Computed values

polar Pca2_1 Hf0.5Zr0.5O2(001) slab between two CoAl(110) electrodes held at the same potential, 8 cation planes thick, ordered alloy, CsCl-type CoAl strained to fit the film, abrupt single-domain model, polarization counted from cubic fluorite, at the interface that the polarization points toward by r2SCAN+rVV10 (remark: not checked against measurements; the electrode is strained by up to 6.9%; the film reconstructed here) → area-normalised count of contacts from film zirconium to electrode aluminum 10.1 per nm², shortest distance from a film zirconium atom to an electrode aluminum atom 2.80 Å, mean separation of film Zr and electrode Al atoms in contact across the interface 3.09 Å, area-normalised count of contacts from film hafnium to electrode aluminum 10.1 per nm², shortest distance from a film hafnium atom to an electrode aluminum atom 2.81 Å, mean separation of film Hf and electrode Al atoms in contact across the interface 3.11 Å
orthorhombic (Pca2_1) Hf0.5Zr0.5O2(001) ferroelectric capacitor with Al(111) electrodes at zero bias, 8 cation planes thick, ordered alloy, fcc Al strained to fit the film, abrupt single-domain model, polarization counted from cubic fluorite, at the interface that the polarization points toward by r2SCAN+rVV10 (remark: not checked against measurements; the electrode is strained by up to 6.9%) → area-normalised count of contacts from film zirconium to electrode aluminum 15.1 per nm², shortest distance from a film zirconium atom to an electrode aluminum atom 2.96 Å, mean separation of film Zr and electrode Al atoms in contact across the interface 3.09 Å